DFT results

Pt6Au5Zn (P-6m2)
functional: PET-MAD-S 1.6 (machine-learned potential)
remark: without LO-TO splitting
highest zone-center phonon frequency: 238 cm⁻¹